Simulation summary

Formula	Space group	Method	Mixing enthalpy with respect to Cc LiGaSTe and Cc LiGaSSe [meV atom⁻¹]
Ga$_{2}$Li$_{2}$S$_{2}$TeSe	P1, #1	DFT (r2SCAN)	5.240